Calculated properties

When Ba<sub>2</sub>Au<sub>2</sub>AsSb [No. 187] is calculated with r²SCAN, the computed band gap is 0.00 eV. When MgV2O2F8 [C2/m] (-2% biaxial strain in the (001) plane) is calculated with r2SCAN+D3(BJ), the computed band gap is 3.66 eV. When WV2S2Se4 [P3m1] is calculated with HSE06+D3(BJ), the computed band gap is 0.72 eV. We ran vdW-DF3-opt2 on TiMoTaC<sub>3</sub> [No. 156] and found that its computed band gap is 0.00 eV.